Computed values

| compound | symmetry | system | theory | remark | result | measured |
|---|---|---|---|---|---|---|
| 2H-VS2 | - | - | LDA | - | net moment 0.00 μB/atom | - |
| CdCa3 | Pm-3m, no. 221 | - | PBEsol | - | lowest optical phonon at the zone centre (negative if imaginary) 66.83 cm⁻¹ | - |
| Hf4SiC2S | P-6m2, no. 187 | - | PET-OMat-S (machine-learned potential) | - | volume 15.3 Å³/atom | - |
| RuTi3 | Cmcm, no. 63 | - | PBEsol | - | lowest optical phonon at the zone centre (negative if imaginary) 124.8 cm⁻¹; electron-phonon coupling constant λ 0.551; electrons' mean free path at 300 K 3.405 nm | - |
| InNi3 | Pm-3m, no. 221 | ε_[110] = -1%, uniaxial | PBEsol | - | net moment 0.17 μB/atom | - |
| GaBiTeO6 | P312, no. 149 | - | r2SCAN | - | static permittivity 24.1 | - |
| SnAuSb2 | Cmmm, no. 65 | - | PET-MAD-S 1.6 (machine-learned potential) | - | lowest optical phonon at the zone centre (negative if imaginary) 28.25 cm⁻¹ | - |
| SnSi5C6 | Pmm2, no. 25 | - | PBEsol | doubtful | mean electronic relative permittivity 7.623; mean lattice thermal conductivity at 300 K 134.2 W/(m K); mean lattice thermal conductivity at 300 K with a single isotope of each element 157.6 W/(m K); long-wavelength refractive index (mean over directions) 2.761 | - |
| Rh2Fe2Ba2As3P | C2, no. 5 | - | MACE-MPA-0 (machine-learned potential) | - | shear modulus (Hill average) 30.32 GPa; Young's modulus (Hill average) 79.18 GPa; Poisson's ratio (Hill average) 0.306; longitudinal speed of sound in a polycrystal 3.991 km/s; transverse speed of sound in a polycrystal 2.111 km/s; elastic Debye temperature 255.9 K | - |
| BiZnCa | I4/mmm, no. 139 | - | PBEsol | without LO-TO splitting | top optical phonon 197 cm-1 | - |
| C2INO | P-1, no. 2 | at p = 2 GPa | LDA | - | calculated band gap 1.58 eV | - |
| Sn3SeTe2 | P3m1 | - | PBEsol | - | density 6.499 g/cm³; mean distance to the nearest neighbour 3.059 Å; lattice constant a 4.370 Å; lattice constant c 10.66 Å; mean distance from the Sn site to its first shell of neighbours 3.077 Å | - |
| LuYB2 | P-1, no. 2 | - | HSE06 | - | energy of formation -0.44 eV/atom | - |
| VCu2 | Immm | - | PET-OMat-S (machine-learned potential) | - | shear modulus (Hill average) 55.85 GPa; Young's modulus (Hill average) 150.1 GPa; Poisson's ratio (Hill average) 0.344; longitudinal speed of sound in a polycrystal 5.402 km/s; transverse speed of sound in a polycrystal 2.634 km/s; elastic Debye temperature 382.2 K | - |
| ZrHfLu2N2O4 | C2, no. 5 | - | r2SCAN | - | hole mass (harmonic mean over directions) 1.014 m_e | - |
| HgCd4Te5 | R3m, no. 160 | [11-20], [0001] shear strain component = +4.5% | PET-MAD-S 1.6 (machine-learned potential) | - | lowest optical phonon at the zone centre (negative if imaginary) 17.78 cm⁻¹ | - |
| Ge2Sn | I-4m2, no. 119 | - | HSE06 | - | volume 26.8 Å³/atom | - |
| ZnMg5O6 | R32, no. 155 | +1% (0001) biaxial strain | WC | - | calculated band gap 2.56 eV | - |
| Al2Te3Se2 | Cm, no. 8 | - | LDA | - | highest zone-centre vibration of the computed cell 362.2 cm⁻¹; energy of mixing from Al2Se5 and Al2Te5 in the I4/m structure 61.53 meV/atom | - |
| CdHgSe2 | I-42d | - | Stillinger-Weber (force field) | - | volume 27.9 Å³/atom | - |
| Mn3WMo2Nb3Ta3 | Imm2, no. 44 | - | MACE-MPA-0 (machine-learned potential) | - | energy of formation -0.12 eV/atom | - |
| BiSBr | P3m1 | - | HSE06+D3 | - | lowest optical phonon at the zone centre (negative if imaginary) 70.90 cm⁻¹ | - |
| BeO | P4_2/mnm, no. 136 | ε_[001] = -1%, uniaxial | r2SCAN0 | - | calculated smallest direct gap 10.43 eV | unstrained BeO (P63mc): band gap = 10.6 eV |
| CrZr2N | R-3m, no. 166 | - | r2SCAN | - | net moment 1.01 μB/atom | - |